Calculated properties

O vacancy with added 2 H near the interface of SiO2 on Si(001) (model 3), 0.4 Å into the amorphous SiO2 from interface 1 by TASK (remark: one site in one model; shallow levels aren't counted) => equilibrium charge state for any Fermi level position in the Si gap 0.00 e